Computed values

PBE+D3(BJ) gives SnPt2S6 (P-31m) (-2% biaxial strain in the (0001) plane) an elastic strain energy of 9.524 meV atom⁻¹ and a mean biaxial stress (tension positive) of -3.776 GPa.
PBE+D3 gives cuprite cuprous oxide (biaxially strained by +4.5% in the (001) plane) an elastic strain energy of 4.518 meV atom⁻¹ and a mean biaxial stress (tension positive) of 1.396 GPa.
DFT (PBE) predicts that silver bismuth tetraiodide (Imma) ([100], [001] shear strain component = +1.5%) has an elastic strain energy of 0.115 meV atom⁻¹ and a shear stress of 0.058 GPa.
r2SCAN+rVV10 gives a sheet of GeBiSbTe₄ (-1% in-plane biaxial strain) (remark: doubtful: it includes the strain energy of another functional's geometry) an elastic strain energy of -2.023 meV atom⁻¹.
r2SCAN meta-GGA gives MgCdZn₂S₄ (P3m1) (biaxially strained by +1% in the (0001) plane) an elastic strain energy of 1.605 meV atom⁻¹ and a mean biaxial stress (tension positive) of 1.165 GPa.
PBE+D3(BJ) predicts that B1 magnesium telluride (uniaxial strain ε = -2% along [111]) has an elastic strain energy of 2.558 meV atom⁻¹ and an axial stress under uniaxial loading (tensile positive) of -1.599 GPa.
PET-OMAD-S (machine-learned potential) gives ordered Ga₀.₅Al₀.₅N (P3m1) ([0001], [11̄00] shear strain component = +1.5%) an elastic strain energy of 0.738 meV atom⁻¹ and a shear stress of 1.416 GPa.
MACE-MPA-0+D3(BJ) (machine-learned potential) gives WMo₃S₄Se₄ (P3m1) (biaxially strained by +1% in the (0001) plane) an elastic strain energy of 3.338 meV atom⁻¹ and a mean biaxial stress (tension positive) of 2.723 GPa.
PET-OMat-S (machine-learned potential) predicts that FePt₂Ni₅ (P4/mmm) (biaxially strained by +0.75% in the (001) plane) has an elastic strain energy of 0.992 meV atom⁻¹ and a mean biaxial stress (tension positive) of 1.715 GPa.
PET-OMat-S+D3(BJ) (machine-learned potential) predicts that cubic calcium fluoride (biaxially strained by +2.4% in the (001) plane) has an elastic strain energy of 8.526 meV atom⁻¹ and a mean biaxial stress (tension positive) of 4.022 GPa.
PET-MAD-S 1.6 (machine-learned potential) predicts that tetratantalum hafnium pentacarbide (C2/m) (uniaxial strain ε = -0.8% along [010]) has an elastic strain energy of 0.748 meV atom⁻¹ and an axial stress under uniaxial loading (tensile positive) of -2.495 GPa.
CHGNet 0.3.0+D3(BJ) (machine-learned potential) predicts that LaSb₅O₁₂ (R3̄m) (biaxially strained by -2.4% in the (0001) plane) has an elastic strain energy of 10.43 meV atom⁻¹ and a mean biaxial stress (tension positive) of -4.998 GPa.
PET-MAD-S 1.6+D3(BJ) (machine-learned potential) predicts that anatase-type zirconia (biaxially strained by -2% in the (110) plane) has an elastic strain energy of 5.470 meV atom⁻¹ and a mean biaxial stress (tension positive) of -3.030 GPa.
DFT (PBEsol) gives ordered Ga₀.₅Al₁.₅O₃ (R3) (biaxially strained by -0.75% in the (112̄0) plane) an elastic strain energy of 1.627 meV atom⁻¹ and a mean biaxial stress (tension positive) of -3.622 GPa.
PET-OMat-S (machine-learned potential) predicts that TiNbMo2 (Imm2) (+1.6% uniaxial strain along [100], other dimensions held) has an elastic strain energy of 3.767 meV atom⁻¹ and an axial stress under uniaxial loading (tensile positive) of 4.516 GPa.
non-SCC DFTB (tight binding) predicts that silica (Ama2) (+2% biaxial strain parallel to (100), zero out-of-plane strain) has an elastic strain energy of 2.647 meV atom⁻¹ and a mean biaxial stress (tension positive) of 1.511 GPa.